* diamond cubic silicon (space group Fd-3m): SCAN shear modulus (Hill average) 71.35 GPa, Young's modulus (Hill average) 172.9 GPa, elastic constant C11 174.0 GPa, elastic constant C12 63.04 GPa, elastic constant C44 84.45 GPa, Poisson's ratio (Hill average) 0.212 [observed: shear modulus 68.1 GPa (isotropic-solid value), Young's modulus 161 GPa (polycrystal, approximate value), C11 165 GPa (293 K), C12 65.23 GPa (single crystal, 298 K), C44 79.57 GPa (single crystal, 298 K), Poisson's ratio 0.22 (298 K)]
* tetragonal RuNiAl<sub>2</sub>(110) (space group P4/mmm), d<sub>slab</sub> = 12.6 Å: GGA-PBE work function 4.8 eV
* trigonal NbWS<sub>2</sub>Te<sub>2</sub> (space group P3m1), neutral missing Te atom (next to 3 Nb), 24-site supercell, all Δμ = 0 relative to the elemental phases: PBE+D3(BJ) formation energy 1.7 eV
* trigonal In<sub>2</sub>GaN<sub>3</sub> (space group P3m1), Pb atom occupying a Ga lattice site (site 1 of 2), site fraction 1/6: DFT-LDA lattice constant a 3.424 Å, lattice constant c 16.70 Å, mean distance from the doped site to its 4 nearest neighbours 2.277 Å, change in volume per atom 2.705 %
* monoclinic GeHfSiO<sub>6</sub> (space group P2): GGA-PBE calculated band gap 4.5 eV
* tetragonal zirconium silicon sulfide (space group P4/nmm), Se atom occupying a S lattice site, site fraction 1/8: GGA-PBEsol (remark: doubtful: it includes the strain energy of another functional's geometry) substitution energy 0.6 eV
* trigonal SnSi<sub>11</sub> (space group P3m1), Sb atom occupying a Si lattice site (site 7 of 11), site fraction 1/44: r²SCAN substitution energy 1.0 eV
* NiIrSi2 (space group Pmn21): DFT-LDA density of states within about 0.4 eV of the Fermi level 0.213 states/eV per atom
* ScAlP2 (space group P3m1): optB88-vdW (remark: doubtful: it includes the strain energy of another functional's geometry) formation energy -0.8 eV/atom
* Ga<sub>8</sub>TeSe<sub>3</sub>S<sub>4</sub>, freestanding sheet: DFT-LDA (remark: doubtful: the cell and its end members may not have kept one structure) energy of mixing from Ga2SeS and Ga2TeS as such sheets -0.551 meV/atom
* trigonal TaMoSSe<sub>3</sub> (space group P3m1), Br atom occupying a S lattice site, site fraction 1/4: GGA-PBE (remark: doubtful: it includes the strain energy of another functional's geometry) substitution energy 0.9 eV
* Co3NiSi4 (space group R3), Cu substituting for Ni, 1 in 4: MACE-MPA-0 (machine-learned potential) substitution energy 1.5 eV